Calculated properties

At the PBEsol level, the band of the symmetric N-H stretch of weakly hydrogen-bonded NH2 bonded to Ga (2 modes per cell) at the reacting site before the step N-H* + SiMe3(NMe2) → N-SiMe3* + HNMe2 on NH$_2$/H-terminated GaN(10$\bar{1}$0) (one NH$_2$ on each surface Ga, one H on each surface N) (simulation cell of 1.0 nm²) shows an intensity-weighted ⟨ν̃_harm⟩ of 3274 cm^-1.

According to r2SCAN, an O atom (of a hydroxyl; neighbours Ga at 1.86 Å (which has 4 O), Zn at 1.97 Å (4 O); H at 1.018 Å; 1.02 Å from the defect) at interstitial H (charge +1; as a hydroxyl; nearest metals Ga at 2.2 Å, Zn at 2.3 Å, Zn at 2.3 Å, Zn at 2.7 Å and Zn at 2.8 Å) in amorphous In-Ga-Zn-O (In:Ga:Zn = 1:3:6) (remark: such values missed their lab check; a learned potential made the glass; includes a lasting rearrangement of the glass) has a ¹⁷O quadrupolar coupling constant C_Q of 6.00 MHz and an asymmetry η$_Q$ of the quadrupole coupling tensor of 0.05.

According to r2SCAN on r2SCAN+rVV10 geometries, a C atom (in a molecule with no bond to the surface; bonded to 2 H, O and C; one of 3 alike) of intact adsorbed (3-aminopropyl)triethoxysilane on hydroxyl-covered (0001) face of alpha-Al$_2$O$_3$ bearing 15.3 bridged OH groups per square nanometre (surface coverage 0.73 nm⁻²) has a ground-state QTAIM charge of C of 0.48 e, a Bader charge on C in the core-hole state, including the charge of the hole of -0.57 e, a Bader electrons gained by the adsorbate upon core-hole creation (overestimates the charge transfer) of 0.06 and a range (max − min) of C 1s shifts over like atoms in the initial-state approximation of 0.43 eV.

According to PBEsol on rescaled r2SCAN geometries, a freestanding 3.04-nm-thick (112)-oriented thin film of tetragonal tantalum phosphide (I4$_1$md) (28 atomic planes, top and bottom surfaces differ, upper one terminated by Ta) (remark: functionals differ widely on its moments) has a max. site magnetic moment of 0.00 μB.

According to r2SCAN, a N–Sn defect pair (NC–SnC) in cubic diamond (carbon) (defect charge of -1) (remark: such values missed their lab check; one k-point can split like atoms by about 0.3 eV) has a C 1s core-electron binding energy shift ΔCEBE referenced to defect-free bulk (initial-state model, mean of 3 atoms at a distance of 2.9 Å from the defect centre) of -0.90 eV, an initial-state ΔE$_B$(C 1s), defective minus perfect crystal, for a single atom 3.0 Å from the defect centre (lower signed value of 2 site types there) of -0.75 eV, an initial-state C 1s core-level binding energy shift relative to the pristine crystal for an atom 3.0 Å from the defect center (higher value of 2 inequivalent site types at that distance) of -0.67 eV, a ΔE$_B$(C 1s) w.r.t. perfect bulk (initial-state approx., 1 atom, 3.3 Å from defect center) of -0.62 eV and a C 1s core-electron binding energy shift ΔCEBE referenced to defect-free bulk (initial-state model, mean of 2 atoms at a distance of 4.2 Å from the defect centre) of -0.94 eV.

According to G0W0@ωB97X-D3(BJ)//ωB97X-D3(BJ), gaseous ZrOBr2 (name: dibromooxozirconium) (remark: not checked against measurements) has a negative of the energy of occupied level 7 relative to vacuum, counted from the highest, degenerate levels grouped of 12.9 eV, a negative of the energy of occupied level 8 relative to vacuum, counted from the highest, degenerate levels grouped of 23.6 eV, a negative of the energy of occupied level 9 relative to vacuum, counted from the highest, degenerate levels grouped of 26.7 eV and a negative of the energy of occupied level 10 relative to vacuum, counted from the highest, degenerate levels grouped of 38.8 eV.

At the r2SCAN+rVV10 level, the band of the Si-O stretch of OH bonded to Si (the lower in wavenumber of 2 such; one mode per cell) at the reacting site before the step O-H* + O-Ru(EtCp)* → (O)2Ru* + EtCpH (earlier: Ru(EtCp)(dmpd) binds at O-H and loses dmpd as Hdmpd; dmpd = 2,4-dimethylpentadienyl) on amorphous SiO$_2$ surface with 4.1 OH groups per nm² (simulation cell of 1.5 nm²) (remark: one small patch, and a learned potential made the glass) shows an average length of the stretching bonds of 1.638 angstrom and a Cartesian interatomic force constant along the bond of 24.6 eV/Å².

According to ωB97X-D3(BJ), an intermediate minimum on the potential energy surface for the gas-phase ligand exchange Ga(C$_2$H$_5$)$_2$(CH$_3$) + Al(CH$_3$)$_3$ → Ga(C$_2$H$_5$)(CH$_3$)$_2$ + Al(C$_2$H$_5$)(CH$_3$)$_2$ (S = 0, new bonds formed and old bonds not yet broken) has a Ga–C distance (bond broken in the reaction) of 2.18 angstrom, a Ga–C Mayer BO (bond cleaved in the reaction) of 0.51, an Al–C distance (bond broken in the reaction) of 2.12 angstrom, an Al–C Mayer BO (bond cleaved in the reaction) of 0.61, a separation of the gallium and carbon atoms between which the reaction forms a bond of 2.19 angstrom and a Ga-C MBO (bond formed on reaction) of 0.54.

According to rev-vdW-DF2, the reaction Cu(hfac)(cod)* → Cu(CF3C(O)CC(CF3)O)(cod)* + H* on Al-terminated θ-CuAl2(001) precovered with 1.6 hfac per nm² (1.83 nm² cell, cod: 1,5-cyclooctadiene, hfac: hexafluoroacetylacetonate) (remark: the surface itself rearranges; the layer rearranges into a higher form than its reference, and a lower one may exist) has a d$_{TS}$(C-H), breaking bond of 1.72 angstrom, a magnitude of the TS imaginary frequency with the slab atoms held fixed of 952 cm^-1, a net charge on the adsorbate at the saddle point (Bader partitioning) of -3.44 e and a ΔE$_{ZPE}$‡ for the forward reaction of -0.23 eV.

At the PBE0-D3(BJ) on r2SCAN+rVV10 geometries level, the reaction Si-CH3 + HBr → Si-Br + CH4 of one molecule with one Si-CH3 bond in amorphous SiC:H dielectric whose H atomic fraction is 42% (represented by Si$_{40}$C$_{44}$H$_{60}$) (one representative site: d(Si–C) = 1.86 Å, attacked Si neighbors 4 C, leaving C neighbors 3 H + 1 Si, ∠Si–C–X = 107°, 113°, 114° from this bond) (remark: the glass is a bond-switching model; the highest of 2 saddles) shows a calculated HOMO–LUMO gap of the transition-state cell at Γ of 2.69 eV.

According to r2SCAN on HSE06 geometries, S replacing N (SN) in wurtzite aluminum nitride (P6$_3$mc) (charge state 0, total spin 1/2, point group approx. Cs) has a net spin magnetization summed over all Al sites of 0.63 electrons, a net spin magnetization summed over all N sites of 0.37 electrons and a net spin magnetization summed over all S sites of 0.00 electrons.

According to r2SCAN+rVV10, CF$_2$/WC(0001) (W-terminated, clean) (molecularly adsorbed at 1.14 per nm²) (remark: at best metastable, as a reacted form is lower in r2SCAN+rVV10) has a substrate deformation energy E$_{def}$,sub of 0.12 eV, an adsorbate distortion energy of 0.57 eV, an interaction energy of adsorbate and substrate frozen in their adsorbed geometries of -3.60 eV, a nonlocal dispersion contribution to the adsorption energy of -0.27 eV, a ZPE change on adsorption of 0.03 eV and a highest adsorbate harmonic frequency of 839 cm^-1.

According to r2SCAN+rVV10//rev-vdW-DF2, Al(CH$_3$)ClF* → Al(CH$_3$)F* + Cl* on Al/Ru-terminated RuAl(110) (remark: this method puts whole depositions too far uphill; the slab's lower magnetic state isn't used) has a reaction energy with each species adsorbed separately of -0.07 eV.

According to DLPNO-CCSD(T)/CBS//B3LYP-D4 plus ωB97M-V/SMD solvation, the aqueous cleavage of the Si-O bond of Si(OH)F2-OSiH3 (a cluster model of SiO2) by HF (4 further explicit waters, etchant at 1 mol/L, associative path) (remark: this method missed its lab check; the change with temperature is unreliable) has a per-bond log10 TST rate (rate in s⁻¹) for 1 M etchant at T = 80 °C of 4.0.

According to r2SCAN, Re replacing In (ReIn) in tetragonal indium aluminum phosphide InAlP$_2$ (P$\bar{4}$m2) has a shortest Re–P bond length, q = +2 of 2.32 angstrom, a Re dopant offset from the lattice site at q = +2 of 0.02 angstrom, a shortest Re–P bond length, q = +1 of 2.33 angstrom, a Re dopant offset from the lattice site at q = +1 of 0.01 angstrom, a shortest Re–P bond length, q = 0 of 2.33 angstrom and a Re dopant offset from the lattice site at q = 0 of 0.01 angstrom.

At the rev-vdW-DF2 level, the reaction Rh(CH2CHCH2)(CO)2* → Rh(CO)2* + CH2CHCH2* on Si-terminated MnP-type RhSi(011) (axes b < a < c) precovered with 7.6 CH3 per nm² (A = 1.58 nm²) (remark: this method missed its lab check on clean surfaces' barriers; the layer rearranges into a higher form than its reference, and a lower one may exist; the saddle has no imaginary mode on a rigid slab; the search may have missed a lower arrangement of the layer) shows a barrier height from the adsorbed reactant to the transition state of 0.34 eV.

At the PBEsol level, the band of the antisymmetric deformation of CH3 bonded to C (mixed with the bend of CH bonded to two C and Ru; 3 modes per cell) at the reacting site after the step N-H* + Ru(EtCp)(dmpd) → N-Ru(EtCp)* + Hdmpd (dmpd = 2,4-dimethylpentadienyl) on β-Si3N4(0001) with 6.0 NH2 and 6.0 NH per nm² (1.5 nm² cell) (remark: not checked against measurements; the product may have lower forms) shows an I$_{IR}$ per cell (E ⊥ surface) of 7.3 km/mol.

At the rev-vdW-DF2//r2SCAN+rVV10 level, the etch reaction ZnF2(s) + 2 CF3COOH(g) → Zn(CF3COO)2(g) + 2 HF(g) of bulk ZnF2 (P42/mnm) (remark: only r2SCAN+rVV10 has a lab check's verdict) shows an overall reaction energy per atom removed of 1.86 eV.

According to DD-RSH-CAM, Cd replacing Ge (CdGe) in triclinic Ge$_4$Se$_3$S (P$\bar{1}$) (ordered alloy, host site 2i (neighbors: 1 × S, 2 × Se, ⟨d⟩ = 2.53 Å)) (remark: a charge may not be stable) has an E(0/-2) - E$_{VBM}$ of 1.22 eV and an E$_{CBM}$ - E(0/-2) of 0.19 eV.

At the r2SCAN level, an O atom (bonded to 4 Ga; 3.27 Å from the defect) at an O vacancy (charge 0; the missing O was bonded to 3 Ga; nearest metals Ga at 1.6 Å, Ga at 1.7 Å, Ga at 2.3 Å, Ga at 3.2 Å and Ga at 3.3 Å) in amorphous Ga-Zn oxide (Ga:Zn = 5:1) (remark: such values missed their lab check; a learned potential made the glass; includes a lasting rearrangement of the glass) shows a ¹⁷O quadrupolar coupling constant C_Q of -2.59 MHz and an asymmetry η$_Q$ of the quadrupole coupling tensor of 0.72.

At the r2SCAN+rVV10 level, a shorted capacitor of wurtzite Al0.67Sc0.33N (0001) between W(110) electrodes (8 cation planes thick, ordered alloy with zigzag chains of the rarer cation, bcc W strained to fit the film, abrupt single-domain model, with 1/3 N removed for each outermost cation at its top interface) (remark: not checked against measurements) shows a ferroelectric modulation of the two-interface mean electron barrier (P↑ minus P↓) of -0.16 eV, an energy difference between the two polarisation directions (upward minus downward) of 0.57 J m-2 and a top-electrode voltage needed to cancel the built-in energy bias between the two polarities, to first order of -0.26 V.

At the transition-state theory on r2SCAN+rVV10 level, the reaction Sn-O + NH3 → Sn-NH2 + H-O of one molecule with one Sn-O bond in SnO$_2$ in the amorphous state (reaction at one typical 2.12 Å bond, where the attacked Sn has 6 O ligands and the departing O binds 4 Sn at 95°, 100° and 117° to that bond) (remark: not checked against measurements; a learned potential made the glass; other bonds change too; the search is unsure in glasses with a metal; includes the molecule's move from another atom, where it may react more easily; no tunnelling or back reaction) shows an intrinsic rate constant at 400 °C with the molecule in place at the bond (log10 of the value in s⁻¹) of 6.8 and an intrinsic rate constant at 900 °C with the molecule in place at the bond (log10 of the value in s⁻¹) of 9.4.

According to HSE06, a C–H defect pair ($\mathrm{C_{O}}$–$\mathrm{H_{i}}$) in polar orthorhombic hafnium oxide (Pca2$_1$) (charge 0, spin 1/2, on the O site with 3 Hf at a mean 2.10 Å, about C1 symmetry, nucleus: O with 3 Hf at 2.03 to 2.18 Å, 2.78 Å from the atom with the most spin) (remark: this charge is never the stable one; the electron may be partly the host's own) has a ¹⁷O HFC principal value A$_{ii}$ (lowest in magnitude) of -5.13 MHz, an oxygen-17 hyperfine interaction tensor eigenvalue with the middle absolute value of -5.34 MHz, a largest-magnitude principal value of the ¹⁷O hyperfine tensor of -23.5 MHz and a core-polarization contribution to the ¹⁷O isotropic hyperfine coupling constant of 4.84 MHz.

At the HSE06 on r2SCAN geometries level, a Zn atom (bonded to 4 O; 2.88 Å from the defect) at an O vacancy (charge +2; the missing O was bonded to 2 Ga and 1 Zn; nearest metals Ga at 2.0 Å, Ga at 2.4 Å, Zn at 2.9 Å, Ga at 3.0 Å and Zn at 3.7 Å) in amorphous Ga-Zn oxide (Ga:Zn = 2:1) (remark: such values missed their lab check; a learned potential made the glass; includes a lasting rearrangement of the glass) shows a ⁶⁷Zn C_Q of -17.2 MHz.

At the rev-vdW-DF2 level, SiH$_3$Cl on iPr-amd-precovered Ni/Si-terminated NiSi(111) (1.3 iPr-amd/nm²) (1.54 nm² cell, iPr-amd: N,N'-diisopropylacetamidinate) (remark: this method missed its lab check on clean surfaces; an adsorbed state may be short-lived) shows an adsorption energy (negative values indicate binding) of -0.48 eV.

According to LC-ωPBE-D3(BJ)/SMD//B3LYP-D4, the aqueous cleavage of the Si-O bond of SiH(GeH3)2-OH (a cluster model of SiGe) by water (3 further explicit waters, in pure water, associative path) (remark: this method missed its lab check) has a ΔG‡ at 25 °C (maximum rise in G from the reactants or any prior minimum) of 96.3 kJ mol⁻¹ and a base-10 logarithm of the per-bond Eyring rate (s⁻¹) in neat water at 25 °C of -4.1.

At the r2SCAN level, interstitial H near the interface of amorphous Al2O3 on ZnO(11-20) (1.8 Å into the amorphous Al2O3 from interface 1, bonded to 1 O at charge +1, bonded to 1 Al at charge -1) (remark: one site in one model; not converged with the cell's size; the same calculation in HSE06 missed its lab check) shows an effective correlation energy U for defect charge q = 0 of -3.59 eV.

According to optB86b-vdW on r2SCAN geometries, Re diffusion by exchange with a vacancy in hexagonal vanadium nitride (P$\bar{6}$m2) (replacing vanadium, with a vanadium-site vacancy as its partner) (remark: the same calculation in r2SCAN missed its lab check) has an extrinsic diffusion activation energy (fixed vacancy concentration) of 2.48 eV.

According to r2SCAN-D4//ωB97X-D3(BJ), the gas-phase dissociative ionization e⁻ + TaCl3(OiPr)2 → TaCl3(OiPr)⁺ + OiPr + 2 e⁻ (remark: not checked against measurements) has a thermochemical threshold E$_{th}$(0 K) of 10.40 eV.

At the rev-vdW-DF2 level, the tetragonal MoSi$_2$(110) surface (Mo/Si-terminated) containing one Zr-on-Mo point defect 2.3 Å deep shows a Zr height above the topmost atoms of the clean surface of -2.16 angstrom, an off-site displacement of Zr of 0.15 angstrom, a Zr–Si nearest-neighbour distance of 2.67 angstrom, a Zr–Mo nearest-neighbour distance of 3.08 angstrom, a Bader effective charge of Zr of 1.16 e and a Δr$_{max}$ (host atoms) of 0.26 angstrom.

According to ωB97M-V/SMD//B3LYP-D4, Si–O bond cleavage in the hafnium silicate cluster model SiF$_3$–OHf(OH)$_3$ by F⁻ in aqueous solution (3 additional explicit water molecules, 1 M etchant, associative mechanism) (remark: this method missed its lab check; the change with temperature is unreliable; the metal has fewer neighbors than in many solids, so may react far more easily than its film; the metal may hold too few waters; forms with a further bridge, which can be much lower, were left out) has a ΔG‡ at 80 °C (maximum rise in G from the reactants or any prior minimum) of 43.5 kJ mol⁻¹ and a per-bond log10 TST rate (rate in s⁻¹) for 1 M etchant at T = 80 °C of 6.4.

According to r2SCAN ΔSCF, an Al–Si defect pair (AlLa–SiLa) in hexagonal lanthanum oxide (charge -1, atom: Si with 3 O at 1.72 to 1.79 Å, part of the defect) (remark: such values missed their lab check; the frozen core may make Si's shifts 10 to 20% too large) has a Si 2p core-level binding energy shift relative to substitutional Si on the La site in charge state +1 of -1.61 eV, an initial-state Si 2p binding-energy shift with respect to the Si_La defect with charge +1 of -1.02 eV and a core-hole screening contribution to the Si 2p binding-energy shift with respect to substitutional Si_La with charge +1 of -0.59 eV.